Simulation summary

With r2SCAN+rVV10, we obtain for sodium aluminum telluride (NaAlTe₂) [I4̄2d] a density of 3.82 g/cm³, an energy above competing phases of 7 meV/atom and a cohesive energy of 3.27 eV/atom. With DFT-r2SCAN, we obtain for Gd7FeSc8O16 [R-3m] a density of 5.43 g/cm³, an energy above competing phases of 286 meV/atom, a cohesive energy of 6.36 eV/atom and a states at Fermi level of 0.18 per eV per atom.